[rev-vdW-DF2] AlH2(EtCp) adsorbed on Al-terminated RuAl(100): d_min(Al–Ru), adsorbate Al to surface Ru = 2.53 angstrom, shortest aluminum-aluminum bond from adsorbate to surface = 2.56 angstrom, d_min(H–Al), adsorbate H to surface Al = 1.78 angstrom, length of the longest C-C bond within the adsorbed species = 1.53 angstrom, internal Al-C bond length of the adsorbate = 2.05 angstrom, internal Al-H bond length of the adsorbate = 1.75 angstrom
[rev-vdW-DF2] adsorbed Al(CH3)3F on Ru(0001) (remark: a bond is so stretched that an adsorbate may be little more than its pieces; a pose with a barely broken bond is lower; some starts fell apart, so it may be short-lived): d_min(Al–Ru), adsorbate Al to surface Ru = 2.56 angstrom, d_min(C–Ru), adsorbate C to surface Ru = 2.20 angstrom, d_min(H–Ru), adsorbate H to surface Ru = 1.88 angstrom, d_min(F–Ru), adsorbate F to surface Ru = 2.32 angstrom, internal Al-C bond length of the adsorbate = 1.96 angstrom, internal C-H bond length of the adsorbate = 1.18 angstrom